According to PET-OMat-S (machine-learned potential), RbCrVCl6 (P-31m) has an isotropic aggregate VS of 1.750 km/s and a θD^el of 189.9 K.
At the DFT (PBEsol) level, monoclinic Mn2Hf3Si4 (C2/m) (+2.25% biaxial strain in the (001) plane) shows a calculated energy band gap of 0.00 eV.
At the SevenNet-0 (machine-learned potential) level, ScTiHf2Pd12 (I4/mmm) shows a volume of 15.9 A^3/atom.
At the hybrid DFT (HSE06) level, cubic Li9NSe3 (Pm-3m) (on the lattice of Li9NS3) shows a calculated direct band gap of 3.176 eV and an optical transition energy (median) of 7.630 eV.
According to DFT (r2SCAN), monoclinic Ge2ZnO2Cl2 (C2/m) has a directionally averaged hole effective mass (harmonic mean) of 1.766 m0.
At the rev-vdW-DF2 level, monoclinic VSn2TaTe7Se (Pm) (at 4 GPa) shows a DOS within ~0.4 eV of EF of 0.508 states/eV per atom.
At the DFT (PBEsol) level, tetragonal Nd2FeCoO6 (P4/mmm) (at 5 GPa) (remark: doubtful: the cells may be in different spin or electronic states, so their differences needn't come from the stated change) shows a DOS within ~0.2 eV of EF of 1.996 states/eV per atom and a spin polarization P close to the Fermi level of 57.75 %.
At the DFT (PBEsol) level, CePt2Zn3 (P6/mmm) (-1% biaxial strain in the (0001) plane) (remark: doubtful) shows a DOS within ~0.2 eV of EF of 1.356 states/eV per atom.
At the vdW-DF-C09 level, YCo2Si2 (I4/mmm) (at 10 GPa) shows a volume of 13.6 A^3/atom.
According to DFT (PBEsol), V2PdAuNi8 (P-4m2) has a volume of 11.6 A^3/atom.
At the DFT (PBEsol) level, tetragonal Ta5Hf2 (I4/mmm) shows a DOS within ~0.2 eV of EF of 1.447 states/eV per atom.
According to hybrid DFT (HSE06), ScPtAgAl (F-43m) has a volume of 16.8 A^3/atom.